DFT results

Within DFT (PBEsol), tetragonal ordered Sc0.25Ga0.25Al0.5N (P-42m) (biaxial ε∥ = +0.8%, (001) plane) is found to have a strain energy of 0.851 meV per atom and a direction-averaged in-plane stress σip (positive for tension) of 1.513 GPa.
Within rigid-ion Morse (force field), cubic TiBaO3 (Pm-3m) (biaxial ε∥ = +0.8%, (001) plane) is found to have a strain energy of 1.036 meV per atom and a direction-averaged in-plane stress σip (positive for tension) of 1.601 GPa.
rhombohedral CdPbSSe (R3m) (+3% (11-20) biaxial strain, out-of-plane dimension fixed) was studied in DFT (PBEsol), where its strain energy equals 17.30 meV per atom and its direction-averaged in-plane stress σip (positive for tension) equals 3.707 GPa.
orthorhombic Mg3PAs (Pmm2) (biaxial ε∥ = -3%, (010) plane) was studied in DFT (PBEsol), where its strain energy equals 14.41 meV per atom and its direction-averaged in-plane stress σip (positive for tension) equals -3.521 GPa.
Within PET-OMAD-S (machine-learned potential), ScInSe3 (I-4m2) (-3% biaxial strain in the (001) plane) is found to have a strain energy of 17.95 meV per atom and a direction-averaged in-plane stress σip (positive for tension) of -3.934 GPa.
Within DFT (PBEsol), stannite Cu2ZnGeSe4 (I-42m) (+3% biaxial strain in the (001) plane) is found to have a strain energy of 8.515 meV per atom and a direction-averaged in-plane stress σip (positive for tension) of 2.103 GPa.
Sb4Te3Se3 (Cm) (-0.75% biaxial strain in the (001) plane) was studied in PET-OMAD-S (machine-learned potential), where its strain energy equals 0.393 meV per atom and its direction-averaged in-plane stress σip (positive for tension) equals -0.301 GPa.
tetragonal Ru8Nb4TaTi3 (P4mm) (biaxial ε∥ = -0.5%, (100) plane) was studied in DFT (r2SCAN) (remark: doubtful), where its strain energy equals 1.334 meV per atom.
hexagonal MoSeTe (P-6m2) (shear strain of +5.4% between the [11-20] and [1-100] directions) was studied in rev-vdW-DF2, where its strain energy equals 11.83 meV per atom and its τ equals 3.031 GPa.
Within MACE-MPA-0 (machine-learned potential), a sheet of ZrSe2 (-2.4% uniaxial strain along a shortest lattice vector) is found to have a strain energy of 4.839 meV per atom and a σ2D (uniaxial, tensile positive) of -1.557 N/m.
Within MEAM (force field), Co7Ni (Pmm2) (+1.5% biaxial strain in the (001) plane, other dimensions held) is found to have a strain energy of 6.944 meV per atom and a direction-averaged in-plane stress σip (positive for tension) of 6.462 GPa.
monoclinic ordered Ga1.5Al0.5O3 (Cm) (biaxial ε∥ = -1.5%, (010) plane) was studied in GFN1-xTB (tight binding), where its strain energy equals 3.970 meV per atom and its direction-averaged in-plane stress σip (positive for tension) equals -3.910 GPa.